{"compound": "3C-silicon carbide", "system": "Ga dopant on a C site (GaC), charge -1", "method": "HSE06 (partly with r2SCAN force constants) + T-matrix", "remark": "not checked against measurements; the defect's scattering is probably a little low; a weak resonance can come from the cell's size", "resonance frequency for phonon scattering [THz]": 4.9}
{"compound": "diamond cubic Si", "space_group": "Fd-3m", "system": "Mo on Si's site, neutral, 2 unpaired electrons", "method": "r2SCAN + T-matrix", "remark": "not checked against measurements; leaves out scattering by the defect's spin or reorientation", "resonance frequency for phonon scattering [THz]": 2.5}
{"compound": "β-Si3N4", "space_group": "P63/m", "system": "As on N's site, 6h N site, neutral, As relaxed off the site", "method": "HSE06 (partly with r2SCAN force constants) + T-matrix", "remark": "not checked against measurements; this method makes the pure crystal's conductivity far too high", "resonance frequency for phonon scattering [THz]": 3.3}
{"compound": "cubic carbon", "space_group": "Fd-3m", "system": "Mn at an interstitial site (Mnᵢ), charge +1", "method": "PBEsol (partly with r2SCAN force constants) + T-matrix", "remark": "not checked against measurements; from a small supercell, whose images affect the defect strongly; rough, as a distortion around the defect is nearly unstable", "resonance frequency for phonon scattering [THz]": 4.9}